Calculated properties

compound  symmetry  case  theory  remark  result
Al₃Zr (zirconium trialuminide)  #221  pair made of oxygen at an interstitial site and a zirconium monovacancy  r2SCAN + defect scattering theory  not checked against measurements  dilute-limit defect resistivity per at.% 18.4 μΩ cm per at.%
CH₃CH₂I* dissociation to CH₂CH₂I* + H* on I/Rh(111) with 5.0 I atoms/nm²  -  surface cell area 1.01 nm²  harmonic transition-state theory on rev-vdW-DF2  this method missed its lab check on clean surfaces' barriers  log10 of the forward rate coefficient in s⁻¹ at 200 °C 1.9; log10 of the forward rate coefficient in s⁻¹ at 300 °C 3.7; log10 of the forward rate coefficient in s⁻¹ at 400 °C 5.0; common logarithm of the reaction probability per surface collision from the gas phase at 300 °C, layer blocking not included -8.5